DFT results

According to optB88-vdW on rev-vdW-DF2 geometries, an ordered monolayer of the phosphonic acid C18H39O3P (R-PO(OH)2 → RPO3H* + ½ H2, R = octadecyl) on bare Cu(111) surface (surface density 3.64 molecules per nm², 1 in each cell) (remark: not checked against measurements; noisy by about 0.05 eV) has a WF of the uncoated surface of 5.10 eV.
According to optB88-vdW on rev-vdW-DF2 geometries, an ordered monolayer of the thiol C11H24S (R-SH → RS* + ½ H2, R = undecyl) on bare Au(111) surface (surface density 3.92 molecules per nm², 2 in each cell) (remark: not checked against measurements; noisy by about 0.05 eV; without the herringbone reconstruction) has a WF of the uncoated surface of 5.51 eV.
At the optB88-vdW on rev-vdW-DF2 geometries level, an ordered monolayer of the alkyne C10H18 (R-C≡CH → RCC* + ½ H2, R = octyl) on bare Co(0001) (3.81 molecules per nm², 1 per cell) (remark: not checked against measurements; noisy by about 0.05 eV) shows a WF of the uncoated surface of 5.23 eV.
At the optB88-vdW on rev-vdW-DF2 geometries level, an ordered monolayer of the phosphonic acid C12H27O3P (R-PO(OH)2 → RPO3* + H2, R = dodecyl) on clean (100) facet of TiN (surface density 3.2 molecules per nm², 2 in each cell) (remark: not checked against measurements; noisy by about 0.05 eV) shows a WF of the uncoated surface of 3.19 eV.
At the optB88-vdW on rev-vdW-DF2 geometries level, an ordered monolayer of the carboxylic acid C5H10O2 (R-COOH → RCOO* + ½ H2, R = butyl) on bare Ta(110) surface (surface density 3.72 molecules per nm², 2 in each cell) (remark: not checked against measurements; noisy by about 0.05 eV) shows a WF of the uncoated surface of 4.99 eV.
At the BEEF-vdW on rev-vdW-DF2 geometries level, an ordered monolayer of the carboxylic acid C9H18O2 (R-COOH → RCOO* + ½ H2, R = octyl) on bare W(110) surface (surface density 4.04 molecules per nm², 2 in each cell) (remark: not checked against measurements) shows a WF of the uncoated surface of 5.05 eV.
According to optB88-vdW on rev-vdW-DF2 geometries, an ordered monolayer of the carboxylic acid C5H10O2 (R-COOH → RCOO* + ½ H2, R = butyl) on bare Ag(111) surface (surface density 4.63 molecules per nm², 1 in each cell) (remark: not checked against measurements; noisy by about 0.05 eV) has a WF of the uncoated surface of 4.78 eV.
According to optB88-vdW on rev-vdW-DF2 geometries, an ordered monolayer of the carboxylic acid C19H38O2 (R-COOH → RCOO* + ½ H2, R = octadecyl) on bare Mo(110) surface (surface density 4.77 molecules per nm², 1 in each cell) (remark: not checked against measurements; noisy by about 0.05 eV) has a WF of the uncoated surface of 4.85 eV.